Crystal  Symmetry  System  Method  Result
dimolybdenum nitride  I4_1/amd  freestanding NW (wire axis ∥ [110], D = 0.48 nm), 9 atoms/cell, cell formula Mo6N3  r2SCAN meta-GGA  N_broken/N_bulk for bonds no longer than 2.51 Å in the ideal cut 39 %; share of atoms with fewer nearest neighbours than in the bulk (ideal cut) 89 %
Al2Sc  Fd-3m  free-standing 0.95 nm diameter [110] nanowire, 21 atoms per repeat, as Al14Sc7  r2SCAN meta-GGA  N_broken/N_bulk for bonds no longer than 3.76 Å in the ideal cut 29 %; share of atoms with fewer nearest neighbours than in the bulk (ideal cut) 76 %